crystal; symmetry; case; method; remark; result
monoclinic Al6AgNiRu2; C2; Al-site Hg (site 4 of 6), site fraction 1/18; DFT (r2SCAN); -; density of states within about 0.4 eV of the Fermi energy 0.229 states/eV per atom
orthorhombic Ir6Mo5Ta; Pmm2; -; MS1; doubtful: it includes the strain energy of another functional's geometry; enthalpy of formation -0.38 eV/atom
rhombohedral HfSeH2; R3m; neutral Hf vacancy, cell size N_atoms = 32; BLYP; doubtful; "total spin magnetic moment of the cell 0.441 μ_B; largest atomic spin magnetic moment 0.103 μ_B"
monoclinic Bi2Sb2Se3Te3; P2/m; two-dimensional crystal, 2L; HISS+SOC; -; computed min. direct gap 0.284 eV
orthorhombic AgW; Cmme; (010) surface plane, 8.9 Å thick film; DFT (PBEsol); -; density of states within about 0.2 eV of the Fermi energy 0.537 states/eV per atom
Sr2AuGe3; Fmmm; Cd substituting for Au, 1 in 4; DFT (r2SCAN); -; density of states within about 0.4 eV of the Fermi energy 0.244 states/eV per atom
CsCaMnCl6; C2; (100) surface, 6.9 Å film; HSE12; doubtful: it includes the strain energy of another functional's geometry; surface energy σ 0.13 J m-2
cubic Zn2PtZr; F-43m; (110) surface plane, 8.9 Å thick film; DFT (r2SCAN); -; "⟨dNN⟩ 2.637 Å; film thickness measured between the outermost atomic centers 8.104 Å; min. internuclear distance 2.614 Å"
Sr3Al2Si2; C2/m; Sn substituting for Al, 1 in 10; DFT (PBEsol); -; substitution energy -0.32 eV
monoclinic AlCaGeO4F; C2/c; -; hybrid DFT (HSE06); -; bulk modulus B0 121 GPa
hexagonal BiSnRb; P63mc; Sn-site Al, site fraction 1/8; r2SCAN0; -; "computed maximum gap around the Fermi energy 0.655 eV; computed occupied-unoccupied gap 0.655 eV; total spin magnetic moment of the cell 1 μ_B; largest atomic spin magnetic moment 0.217 μ_B"
MgZn4S4Se; Imm2; (100) surface, 7.7 Å film; hybrid DFT (HSE06); -; "⟨dNN⟩ 2.320 Å; film thickness measured between the outermost atomic centers 6.205 Å; min. internuclear distance 2.279 Å"
monoclinic TiS3; P21/m; Ti-site Ir, site fraction 1/8; optB88-vdW; doubtful: it includes the strain energy of another functional's geometry; substitution energy 5.12 eV
monoclinic Y6AsSe5; C2/m; (010) surface plane, 18.1 Å thick film; GAM; doubtful: it includes the strain energy of another functional's geometry; surface energy σ 0.67 J m-2
monoclinic PdCsBr3; C2/m; (010) surface plane, 21.4 Å thick film; rev-vdW-DF2; -; ionization potential (IP) 6.13 eV
hexagonal Laves phase V2Zr; -; (10-10) surface plane, 4.5 Å thick film; hybrid DFT (HSE06); -; density of states within about 0.2 eV of the Fermi energy 0.835 states/eV per atom
tetragonal CoRh2Fe; I-4m2; (100) surface plane, 7.3 Å thick film; DFT (PBEsol); -; surface energy σ 2.75 J m-2
AlV2C MAX phase; -; vanadium-site Pb, with 25% lead; DFT (PBEsol); doubtful: the cells may differ in a second way, such as a distortion that only some of them made, so their differences needn't come from the stated change; "cell parameter a 2.982 Å; c lattice constant 14.52 Å; mean dopant-site bond length (CN = 3) 2.742 Å; ΔV_atom/V_atom 19.61 %"
CaRuFeSi2; I-4m2; -; PBEsol+DMFT; -; "largest paramagnetic-state d-shell local moment at long times 0.521 μ_B; max. instantaneous d moment 1.774 μ_B"
monoclinic In4SSe2Te3; Cm; Te-site Sb (site 1 of 3), site fraction 1/9; DFT-LDA; -; density of states within about 0.4 eV of the Fermi energy 0.334 states/eV per atom
NiAu2Sb6; P-31m; -; PET-OMat-S (machine-learned potential); -; atomic volume 25.2 Å3/atom
tetragonal Cu4CsS3; P4/mmm; Cu-site Co, site fraction 1/16; hybrid DFT (HSE06); -; "density of states within about 0.4 eV of the Fermi energy 0.304 states/eV per atom; spin polarization P close to the Fermi level 27.22 %; total spin magnetic moment of the cell 0.649 μ_B; largest atomic spin magnetic moment 2.480 μ_B"
NaAuC2; P4/mmm; (110) surface, 13.1 Å film; r2SCAN+D3(BJ); -; surface energy σ 0.34 J m-2
triclinic Hg2B23P10As10Sb5; P1; middle pair; hybrid DFT (HSE06); -; computed occupied-unoccupied gap 0.096 eV